Simulation summary

At the r²SCAN level, HfNb4Sb3Te [Cm] shows a volume of 22.2 Å3/atom.
At the HSE level, MgBiSbO₆ [P4₂nm, no. 102] shows a calculated energy band gap of 1.79 eV.
According to HSE, KHF₂ [Pa3̄, no. 205] has a calculated energy band gap of 9.16 eV.
At the PET-MAD, on a structure that it relaxed and DFT didn't level, the (100) face of BeCo [Pm3̄m, no. 221] shows a Cl adsorption energy from a machine-learned potential (structure relaxed with the same potential) of -2.15 eV, an E_ads(OH) from MLIP relaxation of -1.09 eV and an adsorption energy difference E_ads(Cl) − E_ads(OH) from MLIP relaxations of -1.05 eV.
According to r²SCAN, VZrGe [I4/mmm, no. 139] has a net spin moment of 0.00 μB/atom.
At the r²SCAN level, ZnRh3Te6 [P-31m] shows a ΔHf of -0.41 eV per atom.
At the GGA-PBE level, the (111) face of cubic fluorite SnO₂ shows a surface energy of 0.57 J/m².
According to our DFT code (PBEsol), SiC: 4H-SiC with 3 Si added and 2 C removed, structure 1ccc6e has an energy relative to the starting structure of -2.44 eV.
According to HSE, K₃VMo₃O₁₃·2H₂O [C2/m, no. 12] has a calculated energy band gap of 4.46 eV.
At the HSE (25% exact exchange, 33% in cubic BN) with charged-cell correction level, B-doped diamond (C) with N_B = 10^19.3 cm⁻³ and T_growth = 1700 °C shows an acceptor level measured from the valence-band edge of 0.318 eV.
At the HSE (33% exact exchange) defect and phase energies with PBEsol corrections in mass action level, GaAs, doped with 10^19.5 cm⁻³ Zn, grown at 750 °C with anion share 0.6 and 10^−1 bar of hydrogen, annealed at 400 °C shows a dopant supersaturation of -0.178 eV.
According to r2SCAN+rVV10, the (211) surface of RhSn [Pm-3m] has a work function of 4.67 eV.
According to r2SCAN+rVV10, the (111) face of Ga₂ZrLi [P4/mmm, no. 123] has a work function of 3.80 eV.
At the VASP (PBEsol) level, a Σ5(210) Cu bicrystal with C at the boundary shows a work of separation of 2.80 J/m², a grain boundary segregation energy of -0.655 eV per solute, an E_seg of the least bound solute of -0.655 eV and a GB excess volume of 0.526 Å.
According to r²SCAN, Ti₂Ge₂SbS [P4/nmm, no. 129] has a ΔHf of -0.69 eV per atom.
At the r2SCAN+rVV10 level, Ge₅O₆F₈ [C2/m, no. 12] shows a ΔHf of -2.23 eV per atom.
At the BEEF-vdW level, Lu2Ru2Al [C2/c] shows a net spin moment of 0.00 μB/atom.
According to r2SCAN+rVV10, GdIBr₂ [C2/m, no. 12] has a crystal density of 4.82 g/cm3, an energy above the convex hull of competing phases of 21 meV atom⁻¹ and a cohesive energy Ec of 4.10 eV per atom.
According to r2SCAN+rVV10, the (001) surface of LuHSe [P4/nmm] has an ionization energy of 5.96 eV.
At the r²SCAN level, Y2Co2Ga [Immm] shows a ΔHf of -0.32 eV per atom.
At the GGA-PBE level, the (001) face of ThLa₂N₃ [I4/mmm, no. 139] shows a surface energy of 0.49 J/m².
At the r²SCAN level, PtY₂Lu [Pnma, no. 62] shows a crystal density of 8.37 g/cm3, an energy above the convex hull of competing phases of 30 meV atom⁻¹, a cohesive energy Ec of 5.32 eV per atom and a DOS at EF of 0.97 per eV per atom.
At the r²SCAN level, rutile-type FeO₂ shows a K0 of 139 GPa.
According to r²SCAN, YPtSb [F-43m] has a minimum swap energy ΔE_swap over pairs of unlike atoms of 5.54 eV.
At the r2SCAN+rVV10 level, RhLaGe [P4/nmm, no. 129] shows a net spin moment of 0.00 μB/atom.
According to r2SCAN+rVV10, with faces that PET-OMat relaxed and DFT didn't, CsCl-type PbLi has an E_form (5 nm NP, MLFF-only slab relaxation) of -0.238 eV per atom.
At the DFT code (r2SCAN) level, MoS₂ co-doped with 10^20.7 cm⁻³ Nb and 10^20.15 cm⁻³ Cl and grown at 1100 °C with an anion share of 0.86 (remark: an upper limit) shows a log10 of the solubility limit in cm⁻³ of 10.00.
According to r²SCAN, PaIr3B2 [P4/mmm] has a ΔHf of -0.31 eV per atom.
At the GGA-PBE level, the (112̄1) face of Rh₃BaB₂ [P6/mmm, no. 191] shows a surface energy of 1.05 J/m².
According to PET-MAD (on structures that it relaxed, not DFT), the (001) face of PtPdSi [C2/m, no. 12] has a CO₂ dissociation barrier starting from the gas-phase molecule, with energies and relaxed structures from a machine-learned interatomic potential of 0.73 eV and a ΔE‡(CO₂* dissociation, MLIP//MLIP) of 1.01 eV.
At the r2SCAN+rVV10 level, the (102) face of SnHfS₃ [Pnma, no. 62] shows a surface energy of 0.31 J/m².
According to PET-MAD, on a structure that it relaxed and DFT didn't, the (101̄0) face of NiAs-type PtSb [P6₃/mmc, no. 194] has a H adsorption energy from a machine-learned potential (structure relaxed with the same potential) of -0.11 eV, an E_ads(CO) from MLIP relaxation of -0.62 eV and an adsorption energy difference E_ads(H) − E_ads(CO) from MLIP relaxations of 0.51 eV.